First-principles data

NaAsS2 (Cc, no. 9), Cl at the S position (Cl_S) (4-fold site), 1 in 16; r2SCAN; net spin magnetisation per cell: 1 Bohr magnetons; highest spin magnetic moment among all atomic sites: 0.311 Bohr magnetons
V2Sr3O8 (R-3m, no. 166), In at the Sr position (In_Sr) (10-fold site), 16.7% In; AM05+U (remark: doubtful); net spin magnetisation per cell: 0.079 Bohr magnetons; highest spin magnetic moment among all atomic sites: 0.031 Bohr magnetons
Nb2Mn3Ir (P63/mmc), neutral Mn vacancy, 36-atom cell; r²SCAN+rVV10 (remark: doubtful: the moment doesn't fit the electron count, so bands are partly filled on this k-mesh); net spin magnetisation per cell: 26.75 Bohr magnetons; highest spin magnetic moment among all atomic sites: 3.067 Bohr magnetons
H2InAsO5 (P-1, no. 2), Si at the As position (Si_As), 1 in 4; PBEsol; net spin magnetisation per cell: 1 Bohr magnetons; highest spin magnetic moment among all atomic sites: 0.440 Bohr magnetons
AlScY2O6 (C2/m, no. 12), Cl at the O position (Cl_O) (3-fold site), 1 in 36; PBEsol; net spin magnetisation per cell: 1 Bohr magnetons; highest spin magnetic moment among all atomic sites: 0.093 Bohr magnetons
CdCs3Br5 (I4/mcm, no. 140), neutral vacancy on the Cs sublattice (V_Cs) (11-fold site), 36-atom cell; PBEsol; net spin magnetisation per cell: 1 Bohr magnetons; highest spin magnetic moment among all atomic sites: 0.249 Bohr magnetons
Ga2NiO4 (Imma, no. 74), P at the O position (P_O) (next to 3 Ga and 1 Ni), 1 in 16; N12 (remark: not the ground state); net spin magnetisation per cell: 7 Bohr magnetons; highest spin magnetic moment among all atomic sites: 1.511 Bohr magnetons
SnS2 (I41/amd), Ge substituting for S, 1 in 16; LDA (remark: doubtful); net spin magnetisation per cell: 0.001 Bohr magnetons